First-principles data

formula	system	method	remark	result
aluminum nitride	O_N-v_Al pair, charge +1, spin 3/2, about Cs symmetry, nucleus: Al with 4 N at 1.87 to 1.88 Å, 1.88 Å from the atom with the most spin, mean of 2 alike, the lower in isotropic coupling's size of 2 such	PBEsol on HSE06 geometries	a state with opposed spins is lower; the ground state is unsure	e²qQ/h of ²⁷Al -2.98 MHz; N↑ − N↓ in the atom's Voronoi cell 0.003 electrons
aluminum arsenide	point defect O_As, defect charge -1, O relaxes away from the ideal site	DFT (r2SCAN)	-	interatomic distance from O to each of its 2 nearest Al among the neighbours of O and of its original site 1.84 Å; k_stretch(O–Al) for the 2 nearest Al neighbouring O or its starting site 8.1 eV/Å²; oxygen–aluminum separation (3rd closest Al atom neighbouring O or its initial position) 1.98 Å; O–Al stretching force constant for the 3rd nearest Al among the neighbors of O and of its initial site 1.8 eV/Å²; 4th shortest O···Al contact distance among Al atoms adjacent to O or to its initial position 3.15 Å; O–Al bond-stretching force constant (4th closest Al atom among the neighbours of O and of its original site) 0.5 eV/Å²